According to r²SCAN, a Zn atom (bonded to 4 O; 3.47 Å from the defect) at interstitial H (charge -1; as a hydroxyl; nearest metals Zn at 2.3 Å, Zn at 2.4 Å, In at 2.7 Å, In at 2.7 Å and In at 3.1 Å) in amorphous In-Ga-Zn oxide (In:Ga:Zn = 5:1:6) (remark: not checked against measurements; a learned potential made the glass; metals trap two of the electrons, and in HSE06 such forms are almost never as stable as charge +1; includes a lasting rearrangement of the glass; without the cell's charged background, about 0.2 eV higher per unit of positive charge; with the core hole its sign may differ) has an initial-state Zn 1s binding energy relative to the average for zinc in the defect-free film of 0.04 eV and an initial-state contribution to the Zn 1s binding energy shift, referenced to the same atom with no defect present of 0.16 eV.
According to HSE06-D3//r²SCAN+rVV10, InCp adsorbed on hydroxylated wurtzite ZnO(10-10), with 3.0 terminal OH, 3.0 bridging OH and 3.0 H2O per nm² (coverage 0.75 per nm², intact) (remark: not checked against measurements) has an adsorption energy E_ads (negative = exothermic) of -0.54 eV.
According to HSE06, polar o-Hf0.25Zr0.75O2 with 3.12% of the cations replaced by Sr and 1.56% of the O sites left vacant as compensation (stress-free, one quasi-random Zr24Hf7SrO63 cell) (remark: not checked against measurements) has a lattice parameter a of 5.274 Å, a lattice parameter b of 5.058 Å and a cell length c of 5.102 Å.
According to HSE06, oxygen vacancy in amorphous indium–zinc oxide (In:Zn atomic ratio 2:1) (168-atom sample no. 3) (remark: a learned potential made the glass; not checked against measurements; corrected for the glass's own relaxation; a lower path may be missing) has a macroscopic migration barrier, highest saddle on the easiest long-range path minus deepest-site energy, q = +2 of 1.21 eV.
According to transition-state theory on optB88-vdW//r²SCAN+rVV10, tetrakis(dimethylamido)hafnium adsorbed on a full inhibitor layer of aniline (bound by aniline + OH* → C6H6N* + H2O; 4.2 per nm²) on Cu2O(100) with 5.6 bridging OH per nm² (a model of copper's native oxide) (1.43 nm² cell, gas at 10 Pa) (remark: not checked against measurements; with estimated vibrations) has a log10 of the equilibrium site occupancy (fraction of sites) by the intact molecule at 250 °C, neglecting reactions of -7.2.
At the transition-state theory on r²SCAN+rVV10 level, the reaction Ru(EtCp)2 → C14H17Ru* + H* (by C-H scission; Ru(EtCp)2 = bis(ethylcyclopentadienyl)ruthenium) at a full inhibitor layer of CF3COOH (bound by CF3COOH → C2O2F3* + ½ H2; 6.1 per nm²), less one molecule per cell, on bare Cu(111) (1.48 nm² cell, gas at 10 Pa) (remark: not checked against measurements; the adsorbed precursor is ionized, so this holds only at about one per cell; with estimated vibrations) shows an Arrhenius activation energy of the reaction from the adsorbed state at 250 °C of 1.36 eV, a log10(A / s⁻¹) for the reaction from the adsorbed state at 250 °C of 13.9 and a base-10 logarithm of the unimolecular rate constant from the adsorbed state in s⁻¹ at 250 °C of 0.8.
At the r²SCAN level, interstitial H in amorphous In-Ga oxide (In:Ga = 1:2) (charge -1, as a hydroxyl whose O is bonded to Ga at 1.96 Å, In at 2.18 Å, In at 2.60 Å, with the next O 2.08 Å from H) (remark: a learned potential made the glass; this method's wavenumbers just missed their lab check) shows a ν_O-H (harmonic) of 3507 cm^-1, a r(O–H) of 0.979 Å and a Bader charge on H of 0.62 e.
According to DLPNO-CCSD(T)/CBS//B3LYP-D4 plus ωB97M-V/SMD solvation, the conversion of H2O and SiH(GeH3)(SiH3)2 to SiH(OH)(GeH3)(SiH3) and SiH4 in an aqueous medium (undissociated molecules at 1 mol/L in pure water, no explicit solvent) (remark: checked against only a few measurements) has a reaction Gibbs energy Δ_rG at 25 °C of -54.7 kJ/mol.
At the HSE06 (relaxed in HSE06) level, an interstitial N2 molecule in a-InGaZnO of composition In:Ga:Zn = 2:1:3 (mean over sites beside voids, Fermi level at the conduction band minimum, against N2 gas) (remark: a learned potential made the glass; not checked against measurements; without dispersion) shows an E_form, charge state 0 of 1.81 eV.
At the ωB97X-D3(BJ) level, gaseous GaCl(NMe3) (name: chloro(trimethylamine)gallium) shows a Ga–Cl interatomic distance of 2.268 Å, a Ga–N interatomic distance of 2.480 Å and a chlorine–gallium–nitrogen angle of 89 degrees.
According to r²SCAN+rVV10, the reaction O-HfCl3* + H2O → O-HfCl2(OH)* + HCl (co-reactant's ligand exchange; following O-H* + HfCl4 → O-HfCl3* + HCl; the grafted Hf is bonded to one O and one OH of the surface) on amorphous HfO2 with 6.7 OH groups per square nanometer (1.19 nm² cell) (remark: this method missed its lab check on barriers; one patch of a glass that a learned potential made; the barrier may be largely the molecule's release from another site) has a ΔE‡ (from the adsorbed state) of 0.95 eV, an E_TS − E(separated reactants) of 0.02 eV, a backward barrier from an intermediate of 0.18 eV and an effective energy barrier including the desorption step (largest climb from any state to any later state) of 1.35 eV.
At the r²SCAN+rVV10 level, Mg-W co-doped wurtzite GaN with 6.25% Mg and 2.08% W on the cation sites (stress-free, one quasi-random Ga44Mg3WN48 cell, single domain) shows an e33^clamped-ion of -0.83 C/m2, an e33, ionic part of 1.69 C/m2 and an elastic stiffness coefficient C33, clamped-ion contribution of 449 GPa.
At the r²SCAN+rVV10 level, the reaction SiH2Cl2(g) + H* → SiH2Cl* + HCl(g) (exchange with a surface group; the two bonds swap partners) at a surface Ge atom on Ge(001)-(2×1)-H surface (2.56 nm² cell) (remark: not checked against measurements) shows a precursor-state adsorption energy before reaction (negative = bound) of -0.29 eV, an E_rxn (separated products vs. separated reactants) of 0.52 eV, a reaction energy from separated reactants to adsorbed products, before desorption of 0.28 eV and a desorption energy of the gaseous product of 0.24 eV.
According to LDA on r²SCAN+rVV10 geometries, the 180° wall between polar domains on the (11-20) plane of wurtzite Al0.833Sc0.167N (the armchair inversion boundary, one random arrangement of 240 sites) (remark: not checked against measurements) has a γ_DW of 259 mJ/m² and an average barrier to domain-wall displacement by one step with the wall constrained to stay planar of 236 mJ/m².
At the transition-state theory on rev-vdW-DF2//r²SCAN+rVV10 level, (cyclopentadienyl)tris(dimethylamido)hafnium adsorbed on a full inhibitor layer of ethanol (bound by EtOH → C2H5O* + ½ H2; 5.7 per nm²) on bare Ru(0001) surface (1.57 nm² cell, gas at 10 Pa) (remark: not checked against measurements; with estimated vibrations) shows a log10 of the equilibrium site occupancy (fraction of sites) by the intact molecule at 250 °C, neglecting reactions of -10.8.
At the HSE06 level, Ti at the B position (Ti_B) in BN (F-43m, No. 216) (charge +1) (remark: from a small supercell, whose images affect the defect strongly) shows a diagonal element of the isotropic on-site force-constant matrix of Ti of 40.5 eV/Å².